DFT (r2SCAN) gives the (110) surface of Fe4Pt5 (I4/mmm) (11.4 Å film) a work function of 4.8 eV. rev-vdW-DF2 gives the cubic GaCu$_{2}$Zr(110) surface (Fm-3m, #225) (thickness t = 6.5 Å) a work function of 4.6 eV. r2SCAN+rVV10 gives the (10-10) surface of hexagonal magnesium silicide (Mg$_{2}$Si) (P-62m, #189) (thickness t = 12.2 Å) a work function of 3.6 eV. In experiments on NbSi2 (P6222), the work function is 4.18 eV (298 K). DFT-PBEsol gives the hexagonal niobium disilicide(0001) surface (thickness t = 6.6 Å) a work function of 4.1 eV. DFT-PBEsol predicts that the (100) surface of Pd2AuIn2 (P4/mbm) (11.1 Å film) has a work function of 4.3 eV. r2SCAN+rVV10 predicts that the trigonal Sn$_{3}$Ge$_{4}$C(11-20) surface (P3m1, #156) (thickness t = 4.0 Å) has a work function of 4.5 eV. DFT-PBEsol gives the tetragonal Rh$_{4}$NbHf$_{5}$(110) surface (P4/mmm, #123) (thickness t = 4.7 Å) a work function of 4.0 eV. hybrid DFT (HSE06) predicts that the (10-10) surface of La3In2Ga (P-3m1) (4.7 Å film) has a work function of 3.0 eV. DFT (r2SCAN) gives the (110) surface of Co4Pt3Pd2Ni (P4/mmm) (3.8 Å film) a work function of 5.1 eV. BLYP gives the tetragonal InTa$_{3}$(110) surface (P4/mmm, #123) (thickness t = 9.6 Å) a work function of 4.1 eV. DFT (r2SCAN) predicts that the tetragonal Ag$_{2}$Au$_{3}$(110) surface (P4/m, #83) (thickness t = 9.0 Å) has a work function of 4.6 eV. HSE12s+SOC predicts that the tetragonal GaInIr$_{2}$(110) surface (P4/mmm, #123) (thickness t = 8.4 Å) has a work function of 4.8 eV.